When In₃PAs₂ (No. 164) is calculated with r²SCAN, the average volume per atom is 22.2 Å³/atom.
We ran GAM on ordered Sc₀.₂Al₀.₈N (No. 71) and found that its average volume per atom is 9.1 Å³/atom.
When RbMoPO₅Cl (No. 129) is calculated with MACE-MPA-0 (machine-learned potential), the average volume per atom is 18.3 Å³/atom.
We ran r²SCAN on TiNi₃Zn₂ (No. 123) and found that its average volume per atom is 12.1 Å³/atom.